{"compound": "reduced-density amorphous InGaZnO4 (ρ = 5.24 g cm⁻³)", "system": "H atom (neighbours Zn at 1.53 Å (which has 3 O), In at 2.39 Å (6 O); nearest O at 2.49 and 2.52 Å) at an O vacancy holding one H (charge -1; as H on metal; the missing O was bonded to 2 In and 1 Zn; nearest metals In at 1.6 Å, In at 1.8 Å, Zn at 2.2 Å, Zn at 2.6 Å and In at 3.4 Å)", "method": "HSE06 on r2SCAN geometries", "remark": "such values missed their lab check, which had only other elements; a learned potential made the glass; metals trap two of the electrons, and in HSE06 such forms are almost never as stable as charge +1", "quadrupole coupling C_Q of ²H [MHz]": 0.077, "field-gradient asymmetry η": 0.12}